DFT results

- diamond cubic silicon, substitutional Al atom complexed with a substitutional B atom, total spin moment of 0 μB in the 0 charge state and 1 μB in the -1 charge state: hybrid DFT (HSE06) (remark: such values missed their lab check) 0 K emission peak width (FWHM) for capture of a CBM electron by the 0 charge state 0.17 eV
- monoclinic hafnium oxide (P2_1/c), Al at the Hf position complexed with an O-site vacancy, oxygen site having 4 hafnium neighbours, mean distance 2.20 Å, excess of spin-up over spin-down worth 1 μB at charge 0 and 0 μB at charge -1, charge 0 relaxed to a metastable form: DD-r2SCAN (remark: the host also self-traps holes; such values missed their lab check) emission bandwidth at 0 K for hole capture by a center of charge -1 0.50 eV
- wurtzite aluminum nitride, vanadium at the Al position, total spin moment of 2 μB in the 0 charge state and 3 μB in the -1 charge state: DD-r2SCAN (remark: such values missed their lab check) emission bandwidth at 0 K for hole capture by a center of charge -1 0.64 eV